Relaxed structures from a DFT study of Ag on Ge's site at the 90° Shockley partial in Ge (Fd-3m)

They can include metastable forms and reference structures, such as a clean host or a free molecule. Learned potentials proposed many of the starting structures, and made any amorphous part.

The defect in the dipole's cell (AgGe575, charge -1), relaxed in r2SCAN:
576
Lattice="19.6666 -19.7399 -0.006 21.9507 19.7399 -0.0039 0 0 16.0607" pbc="T T T"
Ge 17.163 -13.572 0.034
Ge 24.098 -13.559 0.037
Ge 19.478 -12.746 0.03
Ge 26.366 -12.69 0.029
Ge 12.453 -10.276 0.029
Ge 10.13 -6.034 0.046
Ge 36.866 2.862 0.047
Ge 32.082 3.569 0.032
Ge 34.397 6.961 0.036
Ge 27.414 9.462 -0.004
Ge 29.751 10.303 0.029
Ge 15.832 12.691 0.037
Ge 22.709 12.744 0.034
Ge 18.104 13.544 0.047
Ge 25.02 13.569 0.043
Ge 21.924 -16.855 0.09
Ge 17.238 -16.041 0.067
Ge 7.796 -6.935 0.051
Ge 10.118 -3.512 0.068
Ge 5.269 -2.864 0.108
Ge 39.54 -0.423 0.142
Ge 37.124 0.381 0.143
Ge 9.035 3.03 0.114
Ge 4.528 3.729 0.095
Ge 32.06 6.076 0.058
Ge 18.005 15.988 0.106
Ge 24.913 16.03 0.085
Ge 20.262 16.863 0.087
Ge 33.158 -2.954 0.167
Ge 2.569 0.424 0.187
Ge 4.927 -0.405 0.26
Ge 9.484 0.652 0.546
Ge 32.587 -0.575 0.56
Ge 11.861 0.668 1.491
Ge 30.323 -0.683 1.6
Ge 16.454 -0.414 1.766
Ge 23.407 -0.405 1.839
Ge 18.817 0.411 1.831
Ge 25.766 0.424 1.787
Ge 29.775 -10.226 1.941
Ge 32.092 -7.094 1.945
Ge 25.222 -7.001 1.947
Ge 20.668 -6.163 1.944
Ge 27.518 -6.2 1.927
Ge 27.573 -3.767 1.894
Ge 20.783 -3.701 1.904
Ge 13.733 -3.625 1.897
Ge 29.872 -3.06 1.886
Ge 16.138 -2.862 1.893
Ge 23.118 -2.858 1.896
Ge 19.104 2.863 1.892
Ge 26.077 2.875 1.904
Ge 12.304 3.049 1.864
Ge 28.475 3.648 1.909
Ge 21.437 3.704 1.904
Ge 14.619 3.752 1.88
Ge 14.677 6.191 1.923
Ge 21.546 6.166 1.945
Ge 16.979 6.991 1.946
Ge 10.117 7.101 1.939
Ge 13.656 -13.596 2.048
Ge 20.648 -13.568 2.043
Ge 15.981 -12.751 2.038
Ge 22.943 -12.738 2.037
Ge 15.966 -10.275 2.004
Ge 22.909 -10.283 1.994
Ge 18.296 -9.456 1.992
Ge 11.286 -9.414 2.038
Ge 25.2 -9.443 1.984
Ge 18.336 -6.99 1.951
Ge 11.304 -6.905 2.041
Ge 13.664 -6.11 1.956
Ge 28.544 6.133 1.965
Ge 7.846 6.257 2.048
Ge 23.875 6.995 1.954
Ge 30.896 6.951 2.044
Ge 16.999 9.436 1.988
Ge 23.908 9.462 1.995
Ge 30.912 9.454 2.046
Ge 12.433 10.234 1.95
Ge 19.293 10.272 1.999
Ge 26.236 10.284 2.008
Ge 19.254 12.724 2.045
Ge 26.211 12.758 2.044
Ge 21.541 13.57 2.046
Ge 18.448 -16.853 2.082
Ge 20.745 -16.025 2.084
Ge 34.365 -6.255 2.051
Ge 6.584 -6.137 2.064
Ge 34.294 -3.828 2.113
Ge 6.502 -3.663 2.101
Ge 36.509 -2.889 2.103
Ge 8.823 -2.763 2.115
Ge 40.682 0.42 2.148
Ge 33.353 2.759 2.092
Ge 5.68 2.899 2.113
Ge 35.672 3.662 2.072
Ge 7.904 3.826 2.109
Ge 21.43 16.029 2.09
Ge 23.72 16.86 2.097
Ge 1.433 -0.419 2.174
Ge 36.1 -0.437 2.246
Ge 6.042 0.448 2.289
Ge 8.423 -0.321 2.481
Ge 33.708 0.304 2.499
Ge 12.933 -0.309 3.575
Ge 29.254 0.317 3.63
Ge 19.934 -0.421 3.848
Ge 26.87 -0.419 3.778
Ge 15.334 0.424 3.75
Ge 28.633 -7.027 3.937
Ge 30.949 -6.323 3.94
Ge 24.115 -6.149 3.949
Ge 30.946 -3.922 3.91
Ge 17.288 -3.698 3.908
Ge 24.22 -3.69 3.913
Ge 19.649 -2.875 3.909
Ge 26.536 -2.868 3.892
Ge 12.561 -2.758 3.896
Ge 22.287 0.425 3.854
Ge 29.644 2.773 3.906
Ge 15.671 2.87 3.879
Ge 22.568 2.88 3.911
Ge 17.991 3.69 3.904
Ge 24.926 3.708 3.915
Ge 11.254 3.933 3.897
Ge 18.093 6.148 3.947
Ge 11.26 6.334 3.935
Ge 13.576 7.033 3.936
Ge 19.487 -12.739 4.046
Ge 26.365 -12.691 4.044
Ge 12.452 -10.281 4.042
Ge 19.459 -10.277 4.006
Ge 26.337 -10.257 3.996
Ge 14.792 -9.448 4.007
Ge 21.77 -9.449 3.997
Ge 28.628 -9.445 3.952
Ge 14.826 -6.963 3.968
Ge 21.806 -6.988 3.958
Ge 17.181 -6.165 3.954
Ge 25.029 6.175 3.96
Ge 20.405 6.986 3.958
Ge 27.381 6.981 3.973
Ge 20.436 9.445 3.999
Ge 13.58 9.451 3.958
Ge 27.412 9.466 4.013
Ge 15.873 10.255 4.004
Ge 22.745 10.282 4.007
Ge 29.748 10.311 4.048
Ge 22.71 12.745 4.046
Ge 21.92 -16.854 4.1
Ge 17.272 -16.023 4.09
Ge 17.174 -13.561 4.052
Ge 24.097 -13.559 4.051
Ge 7.795 -6.928 4.069
Ge 10.13 -6.032 4.061
Ge 10.119 -3.51 4.083
Ge 33.165 -3.011 4.13
Ge 5.269 -2.86 4.119
Ge 36.914 2.878 4.094
Ge 9.035 3.031 4.129
Ge 32.086 3.53 4.068
Ge 4.526 3.728 4.108
Ge 32.066 6.056 4.056
Ge 34.402 6.952 4.051
Ge 15.839 12.687 4.055
Ge 18.103 13.564 4.053
Ge 25.02 13.571 4.056
Ge 17.999 16.02 4.1
Ge 24.915 16.033 4.097
Ge 20.267 16.865 4.107
Ge 39.603 -0.414 4.182
Ge 2.562 0.424 4.188
Ge 37.243 0.415 4.219
Ge 4.922 -0.403 4.265
Ge 32.721 -0.634 4.605
Ge 9.484 0.653 4.559
Ge 30.349 -0.654 5.549
Ge 11.86 0.668 5.505
Ge 16.455 -0.415 5.785
Ge 25.762 0.424 5.806
Ge 27.533 -6.184 5.941
Ge 20.78 -3.701 5.923
Ge 27.593 -3.746 5.907
Ge 13.733 -3.626 5.913
Ge 29.904 -3.038 5.897
Ge 16.138 -2.863 5.91
Ge 23.113 -2.859 5.917
Ge 23.405 -0.406 5.858
Ge 18.819 0.41 5.853
Ge 19.102 2.863 5.91
Ge 26.077 2.875 5.917
Ge 12.304 3.049 5.879
Ge 28.479 3.644 5.919
Ge 21.435 3.702 5.923
Ge 14.618 3.752 5.896
Ge 14.678 6.191 5.939
Ge 15.969 -10.27 6.02
Ge 22.916 -10.275 6.009
Ge 29.775 -10.226 5.956
Ge 18.299 -9.453 6.009
Ge 25.207 -9.433 5.999
Ge 32.09 -7.091 5.957
Ge 18.336 -6.988 5.968
Ge 25.232 -6.989 5.961
Ge 20.667 -6.162 5.961
Ge 13.664 -6.111 5.971
Ge 28.543 6.131 5.975
Ge 21.545 6.163 5.961
Ge 16.981 6.987 5.961
Ge 23.872 6.997 5.971
Ge 10.117 7.101 5.954
Ge 17.004 9.43 6.002
Ge 23.906 9.463 6.01
Ge 12.433 10.234 5.964
Ge 19.293 10.279 6.009
Ge 26.233 10.287 6.022
Ge 18.47 -16.845 6.106
Ge 20.762 -16.017 6.103
Ge 13.663 -13.583 6.07
Ge 20.657 -13.56 6.06
Ge 15.99 -12.744 6.056
Ge 22.95 -12.731 6.053
Ge 11.287 -9.416 6.052
Ge 11.303 -6.906 6.055
Ge 34.363 -6.25 6.06
Ge 6.58 -6.126 6.076
Ge 34.298 -3.817 6.118
Ge 6.501 -3.655 6.115
Ge 36.52 -2.887 6.113
Ge 8.823 -2.76 6.128
Ge 33.376 2.781 6.123
Ge 5.677 2.899 6.127
Ge 35.696 3.681 6.098
Ge 7.902 3.825 6.124
Ge 7.846 6.257 6.063
Ge 30.902 6.932 6.051
Ge 30.915 9.444 6.052
Ge 19.256 12.735 6.05
Ge 26.21 12.761 6.059
Ge 21.547 13.569 6.06
Ge 21.439 16.026 6.102
Ge 23.727 16.86 6.113
Ge 1.467 -0.415 6.196
Ge 40.739 0.431 6.173
Ge 36.162 -0.43 6.27
Ge 6.038 0.448 6.3
Ge 8.421 -0.319 6.493
Ge 33.787 0.341 6.518
Ge 12.929 -0.308 7.589
Ge 29.297 0.33 7.626
Ge 26.9 -0.411 7.784
Ge 15.329 0.425 7.765
Ge 30.96 -3.916 7.927
Ge 17.288 -3.696 7.925
Ge 24.232 -3.685 7.927
Ge 19.651 -2.874 7.928
Ge 26.551 -2.858 7.908
Ge 12.56 -2.757 7.911
Ge 19.944 -0.42 7.87
Ge 22.302 0.424 7.879
Ge 29.652 2.785 7.921
Ge 15.67 2.87 7.895
Ge 22.571 2.88 7.927
Ge 17.989 3.692 7.922
Ge 24.929 3.706 7.931
Ge 11.253 3.933 7.912
Ge 19.463 -10.272 8.022
Ge 26.34 -10.253 8.012
Ge 14.794 -9.444 8.024
Ge 21.775 -9.444 8.012
Ge 28.631 -9.441 7.967
Ge 14.827 -6.96 7.984
Ge 21.811 -6.984 7.974
Ge 28.637 -7.022 7.953
Ge 30.953 -6.319 7.955
Ge 17.182 -6.162 7.971
Ge 24.123 -6.144 7.965
Ge 18.093 6.15 7.965
Ge 25.029 6.175 7.973
Ge 11.259 6.335 7.95
Ge 13.575 7.035 7.952
Ge 20.404 6.986 7.971
Ge 27.38 6.98 7.986
Ge 20.437 9.444 8.009
Ge 13.579 9.455 7.974
Ge 27.411 9.466 8.025
Ge 15.874 10.255 8.012
Ge 22.745 10.282 8.023
Ge 29.745 10.318 8.049
Ge 21.927 -16.852 8.122
Ge 17.285 -16.016 8.109
Ge 17.181 -13.554 8.071
Ge 24.1 -13.556 8.067
Ge 19.493 -12.734 8.062
Ge 26.368 -12.687 8.059
Ge 12.454 -10.275 8.059
Ge 7.793 -6.924 8.075
Ge 10.129 -6.03 8.074
Ge 10.118 -3.509 8.097
Ge 33.184 -3.024 8.148
Ge 5.271 -2.861 8.137
Ge 36.93 2.884 8.119
Ge 9.033 3.031 8.144
Ge 32.092 3.543 8.093
Ge 4.53 3.731 8.126
Ge 32.071 6.068 8.072
Ge 34.408 6.96 8.072
Ge 15.845 12.687 8.06
Ge 22.712 12.744 8.062
Ge 18.11 13.561 8.063
Ge 25.022 13.571 8.072
Ge 18.011 16.016 8.11
Ge 24.918 16.032 8.113
Ge 20.278 16.864 8.116
Ge 39.644 -0.412 8.189
Ge 2.582 0.428 8.211
Ge 37.301 0.425 8.231
Ge 4.934 -0.402 8.287
Ge 32.74 -0.647 8.587
Ge 9.479 0.653 8.575
Ge 11.858 0.668 9.52
Ge 30.382 -0.644 9.553
Ge 16.452 -0.413 9.798
Ge 25.818 0.422 9.837
Ge 20.789 -3.697 9.939
Ge 27.609 -3.737 9.923
Ge 13.732 -3.623 9.927
Ge 29.924 -3.025 9.915
Ge 16.136 -2.861 9.925
Ge 23.126 -2.855 9.934
Ge 23.441 -0.405 9.881
Ge 18.814 0.412 9.865
Ge 19.103 2.863 9.925
Ge 26.085 2.878 9.932
Ge 12.302 3.048 9.894
Ge 28.481 3.648 9.938
Ge 21.437 3.706 9.938
Ge 14.617 3.752 9.91
Ge 15.972 -10.265 10.037
Ge 22.919 -10.272 10.025
Ge 29.777 -10.221 9.973
Ge 18.302 -9.45 10.024
Ge 25.211 -9.429 10.015
Ge 32.094 -7.082 9.975
Ge 18.341 -6.984 9.984
Ge 25.239 -6.983 9.977
Ge 20.673 -6.159 9.977
Ge 27.54 -6.177 9.957
Ge 13.664 -6.107 9.986
Ge 28.545 6.137 9.987
Ge 14.676 6.191 9.954
Ge 21.545 6.168 9.976
Ge 16.978 6.993 9.977
Ge 23.874 6.997 9.986
Ge 30.891 6.972 10.048
Ge 10.118 7.104 9.97
Ge 16.999 9.439 10.02
Ge 23.908 9.462 10.026
Ge 12.434 10.242 9.98
Ge 19.295 10.268 10.02
Ge 26.236 10.285 10.039
Ge 18.467 -16.847 10.13
Ge 20.759 -16.016 10.123
Ge 13.671 -13.578 10.09
Ge 20.658 -13.559 10.077
Ge 15.994 -12.738 10.074
Ge 22.952 -12.728 10.069
Ge 11.287 -9.407 10.065
Ge 11.303 -6.9 10.069
Ge 34.376 -6.264 10.07
Ge 6.584 -6.135 10.094
Ge 34.324 -3.838 10.129
Ge 6.502 -3.662 10.132
Ge 36.537 -2.891 10.12
Ge 8.823 -2.762 10.145
Ge 33.381 2.812 10.143
Ge 5.68 2.9 10.145
Ge 35.706 3.685 10.122
Ge 7.904 3.828 10.141
Ge 7.847 6.26 10.079
Ge 30.91 9.468 10.053
Ge 19.26 12.718 10.058
Ge 26.21 12.759 10.075
Ge 21.547 13.566 10.075
Ge 21.44 16.023 10.117
Ge 23.728 16.859 10.128
Ge 1.475 -0.416 10.213
Ge 40.75 0.43 10.193
Ge 36.222 -0.425 10.261
Ge 6.04 0.448 10.323
Ge 8.422 -0.321 10.512
Ge 33.861 0.373 10.457
Ge 12.928 -0.309 11.604
Ge 29.424 0.326 11.69
Ge 26.974 -0.415 11.821
Ge 15.329 0.425 11.78
Ge 17.289 -3.695 11.938
Ge 24.244 -3.682 11.944
Ge 19.651 -2.872 11.939
Ge 26.569 -2.854 11.928
Ge 12.559 -2.758 11.927
Ge 19.94 -0.419 11.876
Ge 22.297 0.426 11.881
Ge 29.676 2.806 11.93
Ge 15.669 2.87 11.909
Ge 22.574 2.881 11.94
Ge 17.989 3.693 11.935
Ge 24.934 3.707 11.946
Ge 11.254 3.933 11.927
Ge 19.462 -10.274 12.037
Ge 26.346 -10.246 12.027
Ge 14.795 -9.438 12.038
Ge 21.775 -9.444 12.028
Ge 28.637 -9.429 11.983
Ge 14.828 -6.955 11.998
Ge 21.815 -6.983 11.989
Ge 28.65 -7.006 11.969
Ge 30.966 -6.291 11.973
Ge 17.183 -6.16 11.985
Ge 24.128 -6.142 11.981
Ge 30.99 -3.878 11.954
Ge 18.092 6.152 11.978
Ge 25.033 6.174 11.989
Ge 11.259 6.334 11.965
Ge 13.575 7.034 11.966
Ge 20.404 6.99 11.988
Ge 27.385 6.977 12.004
Ge 20.435 9.449 12.028
Ge 13.578 9.453 11.988
Ge 27.414 9.463 12.041
Ge 15.868 10.263 12.034
Ge 22.745 10.281 12.038
Ge 21.927 -16.853 12.138
Ge 17.261 -16.027 12.13
Ge 17.175 -13.561 12.089
Ge 24.102 -13.554 12.083
Ge 19.488 -12.737 12.078
Ge 26.37 -12.682 12.075
Ge 12.456 -10.265 12.07
Ge 7.795 -6.933 12.096
Ge 10.13 -6.033 12.091
Ge 10.118 -3.511 12.114
Ge 33.236 -3.007 12.148
Ge 32.073 3.633 12.086
Ge 4.531 3.732 12.142
Ge 32.06 6.122 12.053
Ge 34.406 6.976 12.083
Ge 29.75 10.306 12.073
Ge 15.834 12.697 12.093
Ge 22.71 12.743 12.079
Ge 18.113 13.532 12.068
Ge 25.02 13.57 12.089
Ge 18.019 15.971 12.107
Ge 24.914 16.032 12.131
Ge 20.274 16.856 12.131
Ge 5.27 -2.863 12.154
Ge 39.639 -0.421 12.197
Ge 2.571 0.424 12.237
Ge 36.902 2.867 12.163
Ge 9.034 3.03 12.16
Ge 4.928 -0.404 12.307
Ge 37.294 0.4 12.273
Ge 32.925 -0.603 12.531
Ge 9.481 0.652 12.592
Ge 11.859 0.668 13.536
Ge 30.523 -0.602 13.68
Ge 16.453 -0.414 13.812
Ge 25.792 0.42 13.826
Ge 20.786 -3.699 13.95
Ge 27.637 -3.715 13.943
Ge 13.732 -3.625 13.943
Ge 16.137 -2.862 13.939
Ge 23.121 -2.856 13.943
Ge 23.424 -0.406 13.878
Ge 18.816 0.412 13.877
Ge 19.103 2.864 13.938
Ge 26.09 2.873 13.944
Ge 12.304 3.048 13.909
Ge 14.618 3.753 13.925
Ge 15.969 -10.267 14.05
Ge 22.92 -10.271 14.04
Ge 29.775 -10.225 13.987
Ge 18.299 -9.451 14.038
Ge 25.213 -9.424 14.03
Ge 32.088 -7.09 13.991
Ge 18.339 -6.985 13.997
Ge 25.247 -6.976 13.993
Ge 20.67 -6.16 13.99
Ge 27.552 -6.161 13.975
Ge 13.664 -6.109 14.002
Ge 29.963 -2.993 13.952
Ge 28.492 3.638 13.956
Ge 21.437 3.705 13.951
Ge 28.551 6.127 14.005
Ge 14.677 6.192 13.969
Ge 21.546 6.167 13.991
Ge 16.979 6.992 13.991
Ge 23.875 6.996 14.001
Ge 10.117 7.101 13.984
Ge 16.999 9.436 14.034
Ge 23.908 9.462 14.041
Ge 12.431 10.236 13.993
Ge 19.292 10.277 14.042
Ge 18.462 -16.854 14.14
Ge 20.755 -16.021 14.136
Ge 13.655 -13.588 14.096
Ge 20.655 -13.562 14.091
Ge 15.979 -12.741 14.085
Ge 22.95 -12.729 14.084
Ge 11.287 -9.413 14.083
Ge 11.303 -6.905 14.086
Ge 34.351 -6.233 14.1
Ge 6.583 -6.136 14.11
Ge 6.502 -3.663 14.148
Ge 36.574 -2.974 14.127
Ge 33.241 2.767 14.079
Ge 35.587 3.67 14.115
Ge 7.846 6.257 14.094
Ge 30.906 6.939 14.084
Ge 30.915 9.445 14.082
Ge 26.237 10.284 14.054
Ge 19.252 12.731 14.086
Ge 26.21 12.757 14.091
Ge 21.543 13.566 14.092
Ge 21.431 16.022 14.136
Ge 23.721 16.858 14.146
Ge 34.298 -3.797 14.199
Ge 8.823 -2.763 14.161
Ge 36.094 -0.589 14.163
Ge 1.452 -0.42 14.238
Ge 40.713 0.42 14.218
Ge 5.68 2.898 14.16
Ge 7.903 3.826 14.156
Ge 6.041 0.447 14.338
Ge 8.423 -0.322 14.528
Ag 33.823 0.397 14.616
Ge 12.93 -0.309 15.619
Ge 29.306 0.329 15.71
Ge 26.896 -0.412 15.82
Ge 15.331 0.425 15.794
Ge 26.55 -2.858 15.937
Ge 12.56 -2.758 15.942
Ge 19.94 -0.42 15.889
Ge 22.296 0.425 15.892
Ge 15.67 2.87 15.924
Ge 17.99 3.693 15.95
Ge 11.254 3.933 15.942
Ge 26.338 -10.257 16.042
Ge 21.769 -9.45 16.042
Ge 28.627 -9.445 15.997
Ge 14.827 -6.96 16.014
Ge 21.808 -6.989 16.002
Ge 28.635 -7.027 15.986
Ge 30.948 -6.324 15.991
Ge 17.182 -6.162 15.999
Ge 24.12 -6.148 15.994
Ge 30.974 -3.926 15.978
Ge 17.288 -3.696 15.953
Ge 24.231 -3.689 15.953
Ge 19.651 -2.873 15.953
Ge 29.66 2.79 15.967
Ge 22.574 2.881 15.953
Ge 24.934 3.705 15.957
Ge 18.093 6.151 15.993
Ge 25.034 6.173 16.003
Ge 11.259 6.334 15.98
Ge 13.575 7.034 15.981
Ge 20.404 6.989 16.003
Ge 27.386 6.976 16.017
Ge 20.435 9.449 16.044
Ge 13.577 9.452 16.002
Ge 15.868 10.259 16.046
Ge 19.456 -10.281 16.05
Ge 14.792 -9.443 16.053
Ge 22.745 10.282 16.054
